Simulation summary

Compound & Symmetry & System & Theory & Remark & Surface energy per unit area [J m-2] \\
\hline
monoclinic Cd$_3$HgS$_3$Se & No. 8 & (010) facet, 10.4 Å thin film & Stillinger-Weber (force field) & - & 0.8 \\
hexagonal SrAgCu & No. 187 & (11-20) facet, 11.2 Å thin film & HSE06 hybrid DFT & doubtful: it includes the strain energy of another functional's geometry & 0.7 \\